Calculated properties

When a sliding parallel H-WTe2 bilayer (initial stacking AbA BcB, final stacking AbA CaC) (sites lettered from the bottom, anions in capitals) is calculated with optB86b-vdW (remark: not checked against measurements), the lattice constant (fixed at the lone layer's) is 3.527 Å, the change in the electrostatic potential step (vacuum above minus below) is 108.8 mV, the switchable 2D polarization (half the magnitude of the change in the vertical dipole per area) is 0.482 pC/m, the 2D elastic constant C11 of one layer is 94.8 N/m and the 2D elastic constant C12 of one layer is 15.5 N/m. We ran rev-vdW-DF2//r2SCAN+rVV10 on the etch step SF6(g) → 2 F (each on 1 Ni) + SF4 (on 1 Ni), where the SF4 is held only through its F, with no bond from its S to the surface (SF6 breaking its S-F bond) on bare NiO(100) (1.38 nm² cell) (remark: not checked against measurements; no Hubbard U) and found that its adsorption energy before reaction (negative if bound) is -0.21 eV and its reaction energy (from the separated reactants to the product) is -2.24 eV. When the ligand transfer F* + SiCl2(CH3)2 → Cl* + SiFCl(CH3)2, which hands Cl to a top Si atom (originally bonded to 3 N and 1 F) on (0001) surface of β-Si3N4 covered with 6.0 F/nm² and 6.0 NH/nm² (1.50 nm² cell) is calculated with transition-state theory on RPBE//r2SCAN+rVV10 (remark: r2SCAN+rVV10 missed its lab check on barriers), the log10 of the rate of crossing the barrier in s⁻¹ (from the gas at 1 Torr, per free site, 150 °C) is -37.0, the log10 of the rate of crossing the barrier in s⁻¹ (from the gas at 1 Torr, per free site, 250 °C) is -30.0 and the log10 of the rate of crossing the barrier in s⁻¹ (from the gas at 1 Torr, per free site, 350 °C) is -25.1. We ran harmonic transition-state theory on rev-vdW-DF2 on dissociation of adsorbed CH3CCHCCH into CH2CCHCCH* and H* on Al-terminated NiAl(100) (remark: this method missed its lab check on barriers) and found that its log10 of the forward rate constant in s⁻¹ (200 °C) is 4.7, its log10 of the forward rate constant in s⁻¹ (300 °C) is 6.2, its log10 of the forward rate constant in s⁻¹ (400 °C) is 7.2 and its log10 of the backward rate constant in s⁻¹ (300 °C, per site at unit coverages) is 5.0. We ran HSE06 on N replacing O near the interface of an amorphous HfO2 layer on amorphous InGa3Zn2O8 (5.5 Å into the amorphous HfO2 from interface 1, at a site bonded to 4 Hf) (remark: one site in one model; one charge is only metastable; includes a wider rearrangement of the stack; this method missed its lab check; includes rebonding) and found that its vertical level above valence band of amorphous InGa3Zn2O8 (charge +1 to +2) is 1.44 eV, its relaxation energy after the vertical transition (charge +1 to +2) is 1.58 eV and its mass-weighted displacement ΔQ between the charge states (+2/+1) is 9.0 amu^½ Å. When H interstitial in amorphous In-Ti-O (In:Ti = 5:1) (Fermi level at the conduction band minimum, against ½H2) is calculated with HSE06 (relaxed in HSE06) (remark: a learned potential made the glass; not checked against measurements; single trapped electrons weren't searched, and may be lower in hybrids; some of its traps are shallow in r2SCAN, and may ionise in a larger cell), the standard deviation over sites of the formation energy (charge -1) is 0.39 eV. When HCl on Ni-terminated δ-Ni2Si(100) (b < a < c setting) with 5.7 Cl nm⁻² preadsorbed (1.05 nm² cell) is calculated with rev-vdW-DF2 (remark: an adsorbed state may be short-lived), the shortest bond from adsorbate Cl to surface Ni is 2.28 Å and the Cl-H bond length within the adsorbate is 1.36 Å. When loss of CH3 from adsorbed AlH(CH3)2, giving AlH(CH3)* and CH3*, on Al-terminated RuAl(100) already carrying 1.9 PF3 per nm² (1.07 nm² cell) is calculated with harmonic transition-state theory on r2SCAN+rVV10//rev-vdW-DF2 (remark: the same calculation in rev-vdW-DF2 missed its lab check on clean surfaces' barriers), the log10 of the backward rate constant in s⁻¹ (300 °C, per site at unit coverages) is 9.7 and the log10 of the reaction probability per collision from the gas (300 °C, if the layer doesn't block it) is 0.0. When Si3H8* + Br* → SiH3SiH2SiH2* + HBr* on ScSi(010) (axes c < a < b) with mixed Sc/Si termination is calculated with harmonic transition-state theory on optB88-vdW//rev-vdW-DF2 (remark: the same calculation in rev-vdW-DF2 missed its lab check on barriers; no saddle, and the path may rise further), the log10 of the forward rate constant in s⁻¹ (200 °C, per site at unit coverages) is -16.0, the log10 of the forward rate constant in s⁻¹ (300 °C, per site at unit coverages) is -10.5 and the log10 of the forward rate constant in s⁻¹ (400 °C, per site at unit coverages) is -6.6. We ran r2SCAN + T-matrix and Boltzmann transport on the Fe interstitial in Ge (neutral, 2 unpaired electrons, 1e20 defects/cm³) (remark: this method missed its lab check; leaves out scattering by the defect's spin or reorientation; sensitive to a small gap between the defect's levels) and found that its mean phonon-defect scattering rate (0.5 THz) is 0.023 ns⁻¹, its mean phonon-defect scattering rate (1 THz) is 0.47 ns⁻¹, its mean phonon-defect scattering rate (1.5 THz) is 4.5 ns⁻¹, its mean phonon-defect scattering rate (2 THz) is 48 ns⁻¹, its mean phonon-defect scattering rate (3 THz) is 41 ns⁻¹ and its mean phonon-defect scattering rate (4 THz) is 37 ns⁻¹. When the aqueous conversion of [Hf(C6H4NO2)(OH)3(H2O)2] (capped octahedral, singlet, ligand bound by 1 carboxyl O and 1 ring N) to [Hf(C6H4NO2)(OH)3(H2O)] (octahedral, singlet, ligand bound by 1 carboxyl O and 1 ring N) (balanced by liquid water; ligand, in any protonation state: picolinate) is calculated with PBE0-D3(BJ)/SMD//B3LYP-D4 with no outer waters (remark: not checked against measurements), the standard Gibbs energy change at 25 °C is -24.9 kJ/mol. We ran ωB97M-V/C-PCM//B3LYP-D4 on the aqueous cleavage of the Si-O bond of Si(OSiH3)2(O⁻)-OSiH3 (a cluster model of SiO2 in an alkali) by OH⁻ (3 further explicit waters, etchant at 1 mol/L, associative path) (remark: this method missed its lab check; continuum solvation is poor at so high a charge) and found that its Gibbs energy of the reactant complex relative to the separated reactants (25 °C) is 22.6 kJ/mol, its Gibbs energy of the first transition state relative to the separated reactants (Si-O forms and H transfer, 25 °C) is 76.4 kJ/mol, its Gibbs energy of the intermediate relative to the separated reactants (adduct, 25 °C) is 25.9 kJ/mol, its Gibbs energy of the second transition state relative to the separated reactants (Si-O breaks, 25 °C) is 36.4 kJ/mol and its Gibbs energy of the product complex relative to the separated reactants (25 °C) is -16.2 kJ/mol. When MoO2Br2* + B* → MoO2Br* + BBr* on Mo(321) predosed to 16.2 B per nm² (1.11 nm² cell) is calculated with harmonic transition-state theory on optB88-vdW//rev-vdW-DF2 (remark: the same calculation in rev-vdW-DF2 missed its lab check on clean surfaces' barriers; it may split as it lands; the search may have missed a lower arrangement of the layer; may be too fast, as any rise to the separated fragments isn't counted), the log10 of the forward rate constant in s⁻¹ (200 °C, per site at unit coverages) is 2.5, the log10 of the forward rate constant in s⁻¹ (300 °C, per site at unit coverages) is 4.4 and the log10 of the forward rate constant in s⁻¹ (400 °C, per site at unit coverages) is 5.8. When a free-standing (112) slab, 1.88 nm thick, of Al3 Hf1 (I4/mmm) (D022 structure, 8 atomic layers, 300 K, current along [1-10]) is calculated with PBEsol on rescaled r2SCAN geometries (remark: not checked against measurements), the ballistic conductance per width (Fermi level shifted by -0.2 eV) is 7.86 G₀/nm, the ballistic conductance per width (Fermi level shifted by -0.1 eV) is 7.26 G₀/nm, the ballistic conductance per width (Fermi level shifted by +0.1 eV) is 7.41 G₀/nm and the ballistic conductance per width (Fermi level shifted by +0.2 eV) is 6.76 G₀/nm. When an O atom (bonded to 3 In and 1 Zn; 2.74 Å from the defect) at interstitial H (charge -1; as a hydroxyl; nearest metals Zn at 2.6 Å, In at 2.7 Å, Ga at 2.8 Å, In at 2.9 Å and In at 2.9 Å) in amorphous In-Ga-Zn oxide (In:Ga:Zn = 5:1:6) is calculated with r2SCAN (remark: such values missed their lab check; a learned potential made the glass; it may ionize in a larger cell; metals trap two of the electrons, and in HSE06 such forms are almost never as stable as charge +1), the quadrupole coupling C_Q of ¹⁷O is -3.24 MHz and the field-gradient asymmetry η is 0.55. We ran HSE06 on substitutional Li on the Zr site in O6 Pb2 Ti1 Zr1 (R3m) (with the pure elements as reservoirs) (remark: a hybrid suits this metal reservoir poorly; not checked against measurements) and found that its formation energy with Fermi level in mid gap is 5.24 eV, its most stable charge with Fermi level in mid gap is -3 e, its formation energy with Fermi level at valence band top (charge +1) is 8.33 eV, its formation energy with Fermi level at valence band top (charge 0) is 8.75 eV and its formation energy with Fermi level at valence band top (charge -3) is 11.11 eV. When the Ga vacancy complexed with an As-on-Ga antisite defect in As1 Ga1 (charge 0, spin 1/2, about C1 symmetry, nucleus: As with 4 Ga at 2.46 to 2.48 Å, 4.06 Å from the atom with the most spin) is calculated with HSE06 (remark: probably depends on the cell's size; the isotropic part lacks core polarization; in a test radical the isotropic part was over 25% off the all-electron value), the principal ⁷⁵As hyperfine value (smallest in size) is -0.93 MHz, the principal ⁷⁵As hyperfine value (middle in size) is -1.89 MHz and the principal ⁷⁵As hyperfine value (largest in size) is 52.0 MHz. When the germanium interstitial (Ge_i) in the vicinity of the interface between HfO2/SiO2 and Si0.75Ge0.25(001) coherently strained to silicon (0.9 Å into the Si0.75Ge0.25 from interface 4, the lower (001) face of Si0.75Ge0.25 against SiO2, bonded to 3 O at charge +2, bonded to 2 Si at charge -1) is calculated with HISS (remark: one site in one model; one charge is only metastable; the same calculation in HSE06 missed its lab check), the transition level above valence band of Si0.75Ge0.25 (0/-1) is 1.94 eV. When AlI3* dissociation into AlI2* and I* on Al-terminated Al3Ta(110) with 8.6 preadsorbed Cl atoms per nm² (1.4 nm² cell) is calculated with rev-vdW-DF2 (remark: the layer has a lower arrangement that the search missed; the surface itself rearranges; counts from the reactant's rearranged layer; may include a further rebuilding of the surface), the Al-I distance in the transition state (breaking bond) is 3.77 Å, the magnitude of the transition state's imaginary frequency (rigid slab) is 22 cm-1, the net Bader charge on the adsorbate in the transition state is 0.48 e and the zero-point correction to the forward barrier is -0.01 eV. We ran PBEsol on HSE06 geometries on a native O interstitial complexed with substitutional Ti on the Hf site in ferroelectric orthorhombic HfO2 (charge -1, spin 1/2, about C1 symmetry, nucleus: Hf with 7 O at 2.06 to 2.23 Å, 2.06 Å from the atom with the most spin) (remark: this charge is never the stable one; the electron may be partly the host's own; the isotropic part lacks core polarization) and found that its isotropic ¹⁷⁷Hf hyperfine coupling a is -5.82 MHz and its axial ¹⁷⁷Hf hyperfine coupling b (A∥ = a + 2b) is -0.30 MHz. We ran r2SCAN on an O atom (bonded to 1 Ga and 2 Zn; 4.00 Å from the defect) at an O vacancy holding two H (charge 0; as two H on metals; the missing O was bonded to 1 Ga and 2 Zn; nearest metals Ga at 1.9 Å, Zn at 1.9 Å, Zn at 2.1 Å, Zn at 3.1 Å and Ga at 3.3 Å) in In-Ga-Zn oxide (amorphous, 1:1:2 metal atomic ratio) (remark: such values missed their lab check; a learned potential made the glass) and found that its quadrupole coupling C_Q of ¹⁷O is 4.03 MHz and its field-gradient asymmetry η is 0.14. When H interstitial in amorphous In-Sn-Zn-O (In:Sn:Zn = 1:1:1) (150-atom sample no. 6) is calculated with r2SCAN + transition-state theory (remark: a learned potential made the glass; not checked against measurements), the ratio of the proton's diffusivity to the deuteron's (at 100 °C) is 2.1, the ratio of the proton's diffusivity to the deuteron's (at 200 °C) is 1.9, the ratio of the proton's diffusivity to the deuteron's (at 300 °C) is 1.7 and the ratio of the proton's diffusivity to the deuteron's (at 400 °C) is 1.6. We ran DD-PBE0 on HSE06 geometries on Cl on a lattice site in Si (charge 0, spin 1/2, about C1 symmetry, nucleus: Si with 3 Si at 2.30 to 2.31 Å, 4.35 Å from the atom with the most spin) (remark: may be spin-contaminated) and found that its net spin on the atom (in its Voronoi cell) is 0.338 electrons. When gaseous Pt(OH)(hfac) (name: (hexafluoroacetylacetonato)(hydroxo)platinum) is calculated with G0W0@ωB97X-D3(BJ)//ωB97X-D3(BJ) (remark: not checked against measurements), the binding energy of occupied level 13 (counted from the highest, with levels of like energy grouped) is 16.4 eV, the binding energy of occupied level 14 (counted from the highest, with levels of like energy grouped) is 16.4 eV, the binding energy of occupied level 15 (counted from the highest, with levels of like energy grouped) is 16.7 eV, the binding energy of occupied level 16 (counted from the highest, with levels of like energy grouped) is 17.2 eV, the binding energy of occupied level 17 (counted from the highest, with levels of like energy grouped) is 17.2 eV and the binding energy of occupied level 18 (counted from the highest, with levels of like energy grouped) is 17.4 eV.